Calculated properties

Compound; Case; Functional; Remark; Result
adsorbed BHCl2 on Ni(111); -; RPBE//rev-vdW-DF2; the same calculation in rev-vdW-DF2 missed its lab check; "adsorption energy ΔE_ads (exothermic negative) -0.44 eV; formation energy referenced to gas-phase HCl, BH3 and H2 -2.06 eV"
SiH4 adsorbed on diamond(100)-(2×1), with one H on each dimer atom; coverage 0.99 per nm², intact; CCSD(T)-corrected RPA+rSE//r²SCAN+rVV10; not checked against measurements; adsorbate binding energy Eb (more negative = stronger binding) -0.15 eV
ZrCp(NMe2)3 adsorbed on bare cubic TaN(100), distorted; molecularly adsorbed at 0.65 per nm²; vdW-DF2; "the same calculation in r2SCAN+rVV10 missed its lab check; the thin slab distorts; the surface is metastable, as it has a lower form"; adsorbate binding energy Eb (more negative = stronger binding) -2.51 eV
Si(nPr)(OMe)3 adsorbed on dried amorphous SiO2, with strained, exposed Si and 1.4 free OH per nm²; molecularly adsorbed at 0.69 per nm²; rev-vdW-DF2//r²SCAN+rVV10; "the same calculation in r2SCAN+rVV10 missed its lab check; one small patch, and a learned potential made the glass; the surface is metastable, as it has a lower form"; adsorbate binding energy Eb (more negative = stronger binding) -1.82 eV
adsorbed BH3 on Rh(111); -; r²SCAN+rVV10//rev-vdW-DF2; "the same calculation in rev-vdW-DF2 missed its lab check; the slab's lower magnetic state isn't used"; adsorption energy ΔE_ads (exothermic negative) -3.05 eV
SiF3N(CH3)2 on (110)-oriented tetragonal MoSi2 with a mixed Mo/Si terminating layer; -; RPBE//rev-vdW-DF2; the same calculation in rev-vdW-DF2 missed its lab check; "adsorption energy ΔE_ads (exothermic negative) 0.40 eV; E_f vs. CH4(g), NH3(g), SiH4(g), HF(g) and H2(g) -1.24 eV"
ClF3 on a Ge(100)-(2×1) slab whose dimer atoms each carry one H; molecularly adsorbed at 0.78 per nm²; HSE06-D3//r²SCAN+rVV10; "not checked against measurements; at best metastable, as a reacted form is lower in r2SCAN+rVV10"; adsorbate binding energy Eb (more negative = stronger binding) -0.25 eV
MoCl5 adsorbed on Mo(110) precovered with 7.1 CH3 per nm²; 1.12 nm² cell; r²SCAN+rVV10//rev-vdW-DF2; "the same calculation in rev-vdW-DF2 missed its lab check on clean surfaces; the layer rearranges into a higher form than its reference, and a lower one may exist"; adsorption energy ΔE_ads (exothermic negative) -2.44 eV